DFT results

Al(Me-amd)(CH₃) on IrAl(110) terminated by both Al and Ir, Me-amd: N,N'-dimethylacetamidinate; rev-vdW-DF2; length of the C–C bond in the adsorbed state: 1.49 Å
Ti(N(CH3)2)Cp adsorbed on Si-terminated C54-TiSi2(111); rev-vdW-DF2; length of the C–C bond in the adsorbed state: 1.42 Å
Al(Me-amd)Cl adsorbed on Al/Co-terminated CoAl(110), Me-amd: N,N'-dimethylacetamidinate; rev-vdW-DF2; length of the C–C bond in the adsorbed state: 1.49 Å; intra-adsorbate Al–Cl bond length: 2.29 Å
SiI₂N(C(CH₃)(NCH₃))(CH₃) on Co/Si-terminated CoSi(100); rev-vdW-DF2; length of the C–C bond in the adsorbed state: 1.50 Å; intra-adsorbate N–Si bond length: 1.94 Å; maximum Si–I bond distance in the adsorbate: 2.78 Å
Rh(Me-amd)(CO)2 adsorbed on Rh(111), Me-amd: N,N'-dimethylacetamidinate; rev-vdW-DF2; length of the C–C bond in the adsorbed state: 1.49 Å; intra-adsorbate Rh–O bond length: 2.13 Å; maximum C–O bond distance in the adsorbate: 1.25 Å
Mo(321) with adsorbed CH₃CH₂CH₃; rev-vdW-DF2; length of the C–C bond in the adsorbed state: 1.53 Å
Ni(111) with adsorbed CH₃CH₂CH₂CH₃; rev-vdW-DF2; length of the C–C bond in the adsorbed state: 1.52 Å